Task: estimate the r2SCAN+U result for monoclinic BaCaVF7 (barium calcium vanadium fluoride) (P21/c).
Answer: dNN(V–F) 1.89 Å, dNN(Ca–F) 2.21 Å and dNN(Ba–F) 2.60 Å

Q: What does DFT (r2SCAN) give for tetragonal YCo2Zn9 intermetallic (I41/amd)?
A: The dNN(Co–Zn) is 2.48 Å and the dNN(Y–Zn) is 3.21 Å.

Task: estimate the DFT (r2SCAN) result for hexagonal ScHfSnC (scandium hafnium tin carbide) (P-6m2).
Answer: dNN(Hf–C) 2.25 Å, dNN(Sc–C) 2.32 Å, dNN(Hf–Sn) 3.08 Å and dNN(Sc–Sn) 3.13 Å

Task: estimate the DFT (r2SCAN) result for monoclinic PtSiP (P21).
Answer: dNN(Si–P) 2.27 Å and dNN(Pt–P) 2.38 Å

Task: estimate the DFT (r2SCAN) result for orthorhombic Nb3VRu2 intermetallic (Cmmm).
Answer: dNN(Nb–V) 2.69 Å and dNN(Nb–Ru) 2.73 Å

Task: estimate the r2SCAN+rVV10 result for triclinic C2H18CdN2O12S2 (P-1).
Answer: dNN(H–O) 0.98 Å, dNN(N–H) 1.03 Å, dNN(H–C) 1.09 Å, dNN(S–O) 1.48 Å and dNN(Cd–O) 2.28 Å

Q: What does r2SCAN+rVV10 give for monoclinic C12H32CaO19 (C2)?
A: The dNN(H–O) is 0.97 Å, the dNN(H–C) is 1.09 Å, the dNN(C–O) is 1.26 Å and the dNN(Ca–O) is 2.35 Å.

Q: What does DFT (r2SCAN) give for tetragonal SrEuCl2F2 (P4mm)?
A: The dNN(Sr–F) is 2.49 Å, the dNN(Eu–F) is 2.50 Å and the dNN(Eu–Cl) is 3.07 Å.

Q: What does DFT (r2SCAN) give for TbCu4Au (F-43m)?
A: The smallest copper–copper separation d_min is 2.48 Å, the dNN(Cu–Au) is 2.93 Å and the dNN(Tb–Cu) is 2.93 Å.

Task: estimate the DFT (r2SCAN) result for hexagonal BaAs2O6 (P63/mcm).
Answer: dNN(As–O) 1.84 Å and dNN(Ba–O) 2.67 Å

Q: What does DFT (r2SCAN) give for hexagonal LaIr3Al2 intermetallic (P6/mmm)?
A: The dNN(Ir–Al) is 2.51 Å and the dNN(La–Al) is 3.25 Å.

Task: estimate the r2SCAN+U+rVV10 result for rhombohedral RbCo2SbCl8 (R-3).
Answer: dNN(Co–Cl) 2.20 Å, dNN(Sb–Cl) 2.66 Å and dNN(Rb–Cl) 3.60 Å